First-principles data

GGA-PBEsol gives o-Hf₀.₅Zr₀.₅O₂ (Pca2₁, polar) ((101) film at +1% biaxial strain, one quasi-random Hf16Zr16O64 cell, uniform polarization reversal through the tetragonal structure) (remark: the same calculation in r2SCAN+rVV10 missed its lab check; real films switch at far lower fields) an intrinsic coercive field from the maximum slope of the switching path, forward of 13.2 MV/cm and an E_c (intrinsic, max. path slope, backward) of 13.2 MV/cm.
r²SCAN+rVV10 gives polar orthorhombic (Pca21) HfO₂ with Sc on 12.5% of the cation sites and compensating vacancies on 3.12% of the O sites ((001) film at 0% biaxial strain, one quasi-random Hf28Sc4O62 cell, uniform polarization reversal with oxygen crossing the cation planes, through Pbcm) (remark: this method missed its lab check; real films switch at far lower fields) an intrinsic coercive field from the maximum slope of the switching path, forward of 16.9 MV/cm and an E_c (intrinsic, max. path slope, backward) of 16.3 MV/cm.